Simulation summary

## w-GaN:Lu with Lu at 50% of cation sites, stress-free, one Ga24Lu24N48 SQS, most favourable unconstrained ferroelectric reversal path identified in a cell of 48 f.u.
r²SCAN results
remark: not checked against measurements
polarization reversal barrier: 55.0 meV per formula unit

## w-AlN:Lu with Lu at 16.7% of cation sites, (0001)-oriented film at 0% biaxial strain, single Al40Lu8N48 special quasirandom structure, lowest unconstrained polarization-switching path found for 48 formula units
LDA results
remark: not checked against measurements
polarization reversal barrier: 78.9 meV per formula unit

## w-Al0.67Sc0.33N:Gd with Gd at 2.08% of cation sites, fully relaxed, one Al31Sc16GdN48 SQS, uniform switching through the layered hexagonal (P6_3/mmc) structure
HSE06 on r2SCAN+rVV10 geometries results
remark: not checked against measurements
polarization reversal barrier: 88.7 meV per formula unit

## polar orthorhombic (Pca21) Hf0.5Zr0.5O2 with Al on 12.5% of the cation sites and F on 6.25% of the anion sites, stress-free, one quasi-random Hf14Zr14Al4O60F4 cell, lowest unconstrained path found for polarization reversal in 32 formula units
LDA results
remark: not checked against measurements; a more distorted form of the stress-free polar phase is lower
polarization reversal barrier: 37.5 meV per formula unit

## Y,Ta-codoped polar orthorhombic Hf0.5Zr0.5O2 (Pca2₁) with 3.12% Y and 3.12% Ta on the cation sites, fully relaxed, one Hf15Zr15YTaO64 SQS, uniform switching through the tetragonal P4_2/nmc structure
r²SCAN results
remark: not checked against measurements
polarization reversal barrier: 56.7 meV per formula unit
relative energy of the reversed state (initial state = 0, dopants not redistributed): -1.1 meV per formula unit
Ps = ΔP/2 along the c axis: 51.4 μC/cm²

## polar orthorhombic ZrO2 with Sn substituting for 3.12% of the cations, stress-free, one Zr31SnO64 SQS, most favourable unconstrained ferroelectric reversal path identified in a cell of 32 f.u.
r2SCAN+rVV10 results
remark: not checked against measurements
polarization reversal barrier: 38.6 meV per formula unit

## polar Pca2₁ Hf0.5Zr0.5O2 containing Sc on 6.25% of cation sites together with compensating O-site vacancies on 1.56% of O sites, -3% biaxially strained (111) film, disorder represented by a single Hf15Zr15Sc2O63 SQS, concerted polarization flip along the tetragonal pathway
LDA results
remark: not checked against measurements; probably an upper bound
polarization reversal barrier: 20.5 meV per formula unit

## polar Pca2₁ ZrO2 containing Ni on 3.12% of cation sites together with compensating O-site vacancies on 1.56% of O sites, fully relaxed, one Zr31NiO63 SQS, uniform switching through the tetragonal P4_2/nmc structure
PBEsol results
remark: not checked against measurements; probably an upper bound
polarization reversal barrier: 39.0 meV per formula unit

## polar Pca2₁ Hf0.5Zr0.5O2 containing Pb on 6.25% of cation sites together with compensating O-site vacancies on 3.12% of O sites, mechanically free, single SQS configuration Hf15Zr15Pb2O62, uniform polarization flip, spacer layers turn polar and polar layers turn into spacers
r2SCAN+rVV10 results
remark: not checked against measurements
polarization reversal barrier: 70.9 meV per formula unit
relative energy of the reversed state (initial state = 0, dopants not redistributed): 57.8 meV per formula unit
Ps = ΔP/2 along the c axis: 45.1 μC/cm²

## polar orthorhombic (Pca21) ZrO2 with Sr on 6.25% of the cation sites and compensating vacancies on 3.12% of the O sites, with the dopants filling adjacent cation planes in turn, normal to the polar phase's c axis, stress-free, Zr30Sr2O62 cell, lowest unconstrained path found for polarization reversal in 32 formula units
r2SCAN+rVV10 results
remark: not checked against measurements
polarization reversal barrier: 53.0 meV per formula unit

## HfO2, polar orthorhombic phase (Pca21), film orientation (001), biaxial strain -3%, switching mode uniform, path via tetragonal
r²SCAN results
remark: not checked against measurements
polarization reversal barrier: 92.5 meV per formula unit
Ps = ΔP/2 along the c axis: 62.0 μC/cm²

## polar orthorhombic HfO2 with Si substituting for 6.25% of the cations, (001) film, -3% biaxial strain, Hf30Si2O64 SQS cell, homogeneous polarization switching with polar and spacer layers interchanged
r2SCAN+rVV10 results
remark: not checked against measurements
polarization reversal barrier: 90.0 meV per formula unit
relative energy of the reversed state (initial state = 0, dopants not redistributed): 0.0 meV per formula unit
Ps = ΔP/2 along the c axis: 56.4 μC/cm²

## polar orthorhombic HfO2 with Ce substituting for 6.25% of the cations, (001)-oriented film at -3% biaxial strain, single Hf30Ce2O64 special quasirandom structure, lowest unconstrained polarization-switching path found for 32 formula units
PBEsol results
remark: not checked against measurements; the path passes a structure below both polar states
polarization reversal barrier: 34.3 meV per formula unit

## polar Pca2₁ ZrO2 containing Al on 6.25% of cation sites together with compensating O-site vacancies on 1.56% of O sites, (111) thin film, in-plane biaxial strain +1%, one Zr30Al2O63 quasirandom supercell, homogeneous ferroelectric switching along the Pbcm path in which O²⁻ penetrates the cation planes
PBEsol results
remark: not checked against measurements
polarization reversal barrier: 140.3 meV per formula unit
relative energy of the reversed state (initial state = 0, dopants not redistributed): 16.7 meV per formula unit
Ps = ΔP/2 along the c axis: 73.7 μC/cm²

## ZrO2 with vanadium on 12.5% of its cation sites and charge-compensating vacancies on 3.12% of its cation sites, in the polar orthorhombic Pca2_1 phase, stress-free, one Zr27V4O64 SQS, most favourable unconstrained ferroelectric reversal path identified in a cell of 32 f.u.
r2SCAN+rVV10 results
remark: not checked against measurements
polarization reversal barrier: 27.4 meV per formula unit

## Y,Ta-codoped polar orthorhombic Hf0.5Zr0.5O2 (Pca2₁) with 6.25% Y and 6.25% Ta on the cation sites, fully relaxed, one Hf14Zr14Y2Ta2O64 SQS, uniform switching through the tetragonal P4_2/nmc structure
r2SCAN+rVV10 results
remark: not checked against measurements
polarization reversal barrier: 52.9 meV per formula unit
relative energy of the reversed state (initial state = 0, dopants not redistributed): -4.1 meV per formula unit
Ps = ΔP/2 along the c axis: 53.1 μC/cm²

## w-GaN:B with B at 8.33% of cation sites, (0001)-oriented film at -2% epitaxial strain, biaxial, one Ga44B4N48 special quasirandom structure, uniform switching through the hexagonal layered (h-BN-type) phase
PBEsol results
remark: not checked against measurements
polarization reversal barrier: 531.5 meV per formula unit
relative energy of the reversed state (initial state = 0, dopants not redistributed): -0.1 meV per formula unit

## wurtzite AlN with Sc on 41.7% of the cation sites, (0001) film at -3% biaxial strain, one quasi-random Al28Sc20N48 cell, lowest unconstrained path found for polarization reversal in 48 formula units
PBEsol results
remark: not checked against measurements
polarization reversal barrier: 65.9 meV per formula unit

## w-Al0.67Sc0.33N:La with La at 16.7% of cation sites, (0001)-oriented film at -1% epitaxial strain, biaxial, one Al24Sc16La8N48 special quasirandom structure, uniform switching through the hexagonal layered (h-BN-type) phase
PBEsol results
remark: not checked against measurements
polarization reversal barrier: 257.4 meV per formula unit
relative energy of the reversed state (initial state = 0, dopants not redistributed): 0.3 meV per formula unit
Ps = ΔP/2 along the c axis: 99.8 μC/cm²

## wurtzite-structure AlN alloyed with B at 25% cation-site occupancy, B atoms filling entire columns along c, Al36B12N48 cell relaxed to zero stress, spatially uniform P reversal passing through the layered hexagonal configuration
HSE06 on r2SCAN+rVV10 geometries results
remark: not checked against measurements
polarization reversal barrier: 474.0 meV per formula unit

## polar orthorhombic ZrO2 with Ti substituting for 6.25% of the cations, 0% biaxially strained (001) film, disorder represented by a single Zr30Ti2O64 SQS, concerted polarization flip along the tetragonal pathway
r2SCAN+rVV10 results
remark: not checked against measurements
polarization reversal barrier: 41.2 meV per formula unit
relative energy of the reversed state (initial state = 0, dopants not redistributed): 2.7 meV per formula unit
Ps = ΔP/2 along the c axis: 52.6 μC/cm²

## wurtzite Al0.75Sc0.25N carrying Mg on the cation sublattice at 2.08% site occupancy and O on the anion sublattice at 2.08% site occupancy, fully relaxed, one Al35Sc12MgN47O SQS, uniform switching through the layered hexagonal (P6_3/mmc) structure
LDA results
remark: not checked against measurements
polarization reversal barrier: 83.2 meV per formula unit
relative energy of the reversed state (initial state = 0, dopants not redistributed): 10.3 meV per formula unit

## polar Pca2₁ Hf0.5Zr0.5O2 containing Mg on 3.12% of cation sites together with compensating O-site vacancies on 1.56% of O sites, 0% biaxially strained (111) film, disorder represented by a single Zr16Hf15MgO63 SQS, concerted polarization flip along the tetragonal pathway
r2SCAN+rVV10 results
remark: not checked against measurements
polarization reversal barrier: 49.0 meV per formula unit
relative energy of the reversed state (initial state = 0, dopants not redistributed): 10.6 meV per formula unit
Ps = ΔP/2 along the c axis: 49.5 μC/cm²
Ps along the film normal: 28.9 μC/cm²

## polar orthorhombic HfO2 with Ce substituting for 12.5% of the cations, unstressed, one Hf28Ce4O64 SQS, uniform polarization inversion, SA-type oxygen displacement across the cation planes, Pbcm structure on the path
LDA results
remark: not checked against measurements
polarization reversal barrier: 161.7 meV per formula unit
relative energy of the reversed state (initial state = 0, dopants not redistributed): -0.3 meV per formula unit
Ps = ΔP/2 along the c axis: 71.6 μC/cm²